Calculated properties

DFT-r2SCAN predicts that an O atom (bonded to 1 In, 1 Ga and 2 Zn at 1.94 to 2.14 Å) in amorphous InGaZnO4 (cooled at 3 K/ps) (defect-free, quenched sample 8) (remark: such values missed their lab check; a learned potential made the glass) has a quadrupole coupling C_Q of ¹⁷O of 2.34 MHz and a field-gradient asymmetry η of 0.26.
HSE06 (partly with r²SCAN force constants) + T-matrix and Boltzmann transport gives B in an interstitial position in 3C-SiC (1E20 defects/cc, defect charge +3, free-carrier scattering off) (remark: the same calculation in r2SCAN missed its lab check on dopants that give free carriers; the defect's scattering is probably a little low; may not be converged in the phonon mesh) a lattice thermal conductivity at 300 K (with only the defect's force-constant change, as if it had no mass) of 375 W/(m K).
HSE06 (partly with r²SCAN force constants) + T-matrix and Boltzmann transport predicts that Si on Al's site in zinc-blende AlP (space group F-43m) (charge +1, no free-carrier scattering, 1e20 defects/cm³) (remark: the same calculation in r2SCAN missed its lab check on dopants that give free carriers; the defect's scattering is probably a little low) has a reduction of the lattice thermal conductivity at 300 K of 16 % and an added thermal resistivity at 300 K of 1.8 m K/kW.
RPBE//rev-vdW-DF2 gives the reaction NH* + O* → OH* + N* on Si-terminated Mo5Si3(110) an activation barrier from the separately adsorbed reactants of 1.89 eV.
RPBE//rev-vdW-DF2 predicts that the reaction CO2* → CO* + O* on Ru(0001) precovered with 9.8 CO per nm² (1.02 nm² cell) (remark: the barrier may be too high, as the path starts above the reactants' lowest state; any barrier to entering the layer is left out) has an energy of the transition state relative to the gas-phase reactant of 1.49 eV.
RPBE on rescaled r²SCAN geometries predicts that a freestanding (0001) thin film (t = 0.43 nm) of C1 W1 (space group P-6m2) (atomic layers: 3, termination: W on both faces) (remark: not checked against measurements) has an excess energy over the bulk crystal (0 K, surplus atoms referred to W metal) of 0.953 eV/atom and an excess energy per nominal surface area (0 K, surplus atoms referred to W metal) of 3.07 J/m².
ωB97X-D3(BJ) gives gaseous MoO(OSiF(OSiH3)2)(OH)Br2 a dipole moment of 2.76 D.
LAK on r²SCAN geometries predicts that c-Si (Fd-3m) at a substitutional Sb doping level of 7.7×10²⁰ cm⁻³ (atomic fraction 1.56%) (periodically repeated neutral dopants, lattice constants fixed at the undoped r2SCAN values, no SOC) (remark: not checked against measurements) has a number of free electrons per dopant of 1.